Calculated properties

K2PbSnBr2Cl4 [P21/m], (001) surface by r2SCAN+rVV10 => specific surface energy 0.1 J m-2